Simulation summary

| formula | space group | case | theory | remark | result |
|---|---|---|---|---|---|
| Ga2Si2S3O3 | P1 | - | DFT (r2SCAN) | - | lowest zone-centre optic mode frequency (negative when imaginary) 96.49 1/cm; relative permittivity εr (electronic contribution, averaged over directions) 5.154; long-wavelength index of refraction (isotropic average) 2.270 |
| CaZr2Ni2 | No. 139 | - | hybrid DFT (HSE06) | - | lowest zone-centre optic mode frequency (negative when imaginary) 120.8 1/cm |
| Sn2Ge3S2Se3 | No. 160 | [0001] axis strained uniaxially by -2.25% | r2SCAN+rVV10 | - | mean atomic volume 23 Å^3/atom |
| HfZr2SiO8 | No. 121 | external pressure of 5 GPa | hybrid DFT (HSE06) | - | mean atomic volume 10 Å^3/atom |
| Zn4SSeTe2 | No. 160 | - | hybrid DFT (HSE06) | - | ΔHf -0.7 eV/atom |
| ZrTiMo2Si2 | P4mm | - | r2SCAN-L | - | mean atomic volume 16 Å^3/atom |
| AlGeS2 | R-3m | - | optB88-vdW | - | DOS near EF (about ±0.2 eV) 0.217 states/eV per atom; mean magnitude of the group velocity on the Fermi surface 6.736 10⁵ m/s |
| BeCdZn2Se4 | No. 8 | - | DFT-PBEsol | - | polycrystalline transverse sound velocity 2.265 km s⁻¹; Debye temperature from elastic wave velocities 268.4 K |
| HfSn3O8 | No. 6 | - | MS0 | - | calculated minimum direct band gap 3.011 eV |
| Ga8TeSe7 | No. 156 | [11-20] axis strained uniaxially by +1.5% | HSE06+D3(BJ) | - | calculated minimum direct band gap 1.366 eV |
| SnBrI3 | No. 4 | external pressure of 3 GPa | HSE06+D3(BJ) | doubtful | calculated minimum direct band gap 2.229 eV |
| Ir2PdGe3 | No. 123 | - | PET-OMat-S (machine-learned potential) | - | mean atomic volume 15 Å^3/atom |